Simulation summary

When an Au_Si-Mn_i pair in elemental silicon-I (charge -1, spin 5/2, about C3v symmetry, nucleus: Si with 3 Si at 2.32 Å and 1 Au at 2.33 Å, 4.84 Å from the atom with the most spin) is calculated with HSE06 (remark: sensitive to the k-mesh; the isotropic part lacks core polarization), the principal ²⁹Si hyperfine value (smallest in size) is 4.04 MHz, the principal ²⁹Si hyperfine value (middle in size) is 4.04 MHz and the principal ²⁹Si hyperfine value (largest in size) is 4.42 MHz.

We ran HSE06 (partly with r2SCAN force constants) + T-matrix on interstitial Cr in 4H-SiC [P63mc] (4H polytype, charge +1, 1 unpaired electron) (remark: not checked against measurements; the defect's scattering is probably a little low; a charged defect's resonance can depend on the cell's size; leaves out scattering by the defect's spin or reorientation) and found that its lowest resonant phonon-scattering frequency (sharp or broad, from the scattering phase shifts) is 9.8 THz.